First-principles data

monoclinic BiSb<sub>3</sub>Se<sub>4</sub>Te<sub>2</sub> (No. 8), sheet, 3L | r2SCAN+rVV10 (remark: doubtful) | conduction band minimum below the vacuum level: 4.8 eV
orthorhombic Sr<sub>3</sub>InAlSi<sub>2</sub> (100) (No. 44), thickness t = 8.5 Å | PET-MAD-S 1.6 (machine-learned potential) | surface energy γ: 0.9 J/m^2
tetragonal YRu<sub>2</sub>GeP (No. 107), Ni<sub>Ru</sub>, 1/10 substitution | r2SCAN+rVV10 | density of states N(E) averaged over approximately E<sub>F</sub> ± 0.4 eV: 0.381 states/eV per atom
NbWAl6 (C2/m), neutral C interstitial, 24-atom cell | optB88-vdW | density of states N(E) averaged over approximately E<sub>F</sub> ± 0.4 eV: 0.378 states/eV per atom
monoclinic Ta<sub>2</sub>Nb<sub>9</sub> (No. 12), neutral V<sub>Nb</sub> (site 4 of 5), 33-atom host supercell | PBEsol | density of states N(E) averaged over approximately E<sub>F</sub> ± 0.4 eV: 1.317 states/eV per atom
monoclinic Mo<sub>3</sub>SiGe<sub>5</sub> (No. 5) | MACE-MPA-0 (machine-learned potential) | G<sub>VRH</sub>: 111.1 GPa | VRH Young's modulus: 278.0 GPa | maximum zone-centre phonon frequency ω<sub>max</sub> of the modelled cell: 305.5 cm^-1 | ΔE<sub>mix</sub> vs. P6222 MoSi<sub>2</sub> and P6222 MoGe<sub>2</sub>: 18.68 meV per atom | Poisson's ratio (Voigt–Reuss–Hill average): 0.251 | polycrystalline longitudinal elastic wave velocity v<sub>l</sub>: 6.345 km s⁻¹
orthorhombic Pd<sub>2</sub>Se<sub>3</sub> (No. 60) | HSEsol | density of states N(E) averaged over approximately E<sub>F</sub> ± 0.4 eV: 0.417 states/eV per atom
monoclinic Ag<sub>2</sub>ZnIn<sub>2</sub>S<sub>5</sub> (010) (No. 8), thickness t = 7.9 Å | HSE06 | calculated E<sub>gap</sub>: 2.0 eV